LDA run on Ge3Sb2Se6 [No. 8], Cd-on-Sb substitution (CdSb) (site 1 of 2), 1/6 substitution (remark: doubtful: it includes the strain energy of another functional's geometry) finished: substitution energy = -0.88 eV
PBE run on YTaO4 [P21], neutral H interstitial, 24-atom cell, from the pure elements finished: defect formation energy = 1.65 eV
LDA run on (111) fluorite-type nickel disilicide surface, 9.4 Å thick film (remark: doubtful: it includes the strain energy of another functional's geometry) finished: surface energy = 1.27 J/m2
PET-MAD-S 1.6 (machine-learned potential) run on (100) Hf2CSi surface [No. 31], 6.4 Å thick film finished: surface energy = 2.52 J/m2
PBE run on alpha-germanium telluride, neutral Te on the Ge site (TeGe), tellurium-rich, 32 atoms/cell (remark: doubtful: it includes the strain energy of another functional's geometry) finished: defect formation energy = 0.65 eV
r2SCAN run on SnSi2Ge3 [P3m1], (11-20) surface, 6.2 Å film, hydrogen-capped finished: calculated band gap = 1.66 eV
PBEsol run on PtPdS4, neutral Pd-site vacancy (VPd) in a sheet, 36-atom supercell, referenced to the pure elements finished: defect formation energy = 2.83 eV
PBEsol run on (001) SnGeSi surface [No. 12], 16.0-Å-thick slab passivated with hydrogen finished: ionization energy = 4.53 eV
PET-OMAD-S (machine-learned potential) run on Au4Ag [No. 71] finished: volume = 16.9 Å³/atom
revPBE run on Ge6As5P, two-dimensional (2D) nanosheet (remark: doubtful) finished: electron affinity = 3.67 eV
HSE06@PBE run on rock salt sodium fluoride [No. 225] finished: calculated smallest direct gap = 8.738 eV; vs lab value: band gap = 11.5 eV (approximate value)
PBE run on WTiO4 [No. 65] finished: energy of formation = -2.42 eV/atom
r2SCAN run on (10-10) Hf2CN surface [No. 164], 11.0 Å thick film finished: work function = 3.44 eV
HSE06 run on AlInO3 [R3c] finished: calculated widest gap near the Fermi level = 4.321 eV, calculated gap between filled and empty levels = 4.321 eV
PBE run on magnesium oxide, film with its surfaces parallel to the (10-10) planes, thickness ≈ 12 Å, Ni substituted for the outermost Mg finished: density of states within about 0.2 eV of the Fermi level = 0.284 states/eV per atom
BLYP+D3 run on BiSb3Se3Te3 [Cm], neutral Bi-on-Se antisite (next to 3 Bi and 3 Sb), 30-atom cell (remark: doubtful) finished: net spin moment of the cell = 0.465 μB, largest spin moment on one atom = 0.089 μB
PBE run on Nb3RuN4 [No. 156], Sn-on-Nb substitution (SnNb) (site 1 of 3), doped with 16.7% tin and biaxially strained by -0.75% in the (0001) plane finished: density of states within about 0.4 eV of the Fermi level = 0.455 states/eV per atom
SevenNet-0+D3(BJ) (machine-learned potential) run on InGaS2 [P63mc] finished: elastic constant C44 = 6.27 GPa
vdW-DF-C09 run on ordered Mg0.5Zn0.5O [No. 115], Au-on-Mg substitution (AuMg), doped at 1 in 8, biaxially strained by +2% in the (001) plane (remark: doubtful: it includes the strain energy of another functional's geometry) finished: substitution energy = 7.13 eV
HSEsol run on sodium lanthanum oxide [No. 141] finished: calculated smallest direct gap = 4.449 eV
PBE run on Mg2Y Laves phase, neutral Y on the Mg site (YMg) (site 2 of 2), yttrium-rich, 36 atoms/cell (remark: doubtful: it includes the strain energy of another functional's geometry) finished: defect formation energy = 0.50 eV
PET-OMAD-S (machine-learned potential) run on (0001) CuZn3 surface [No. 194], 6.4 Å thick film finished: surface energy = 1.04 J/m2
PET-OMat-S (machine-learned potential) run on D019 yttrium trialuminide [No. 194], neutral Al-site vacancy (VAl), aluminum-rich, 24 atoms/cell finished: defect formation energy = 1.34 eV
optB86b-vdW run on (11-20) GaAlNP surface [No. 156], 8.7 Å thick film (remark: doubtful: it includes the strain energy of another functional's geometry) finished: surface energy = 0.52 J/m2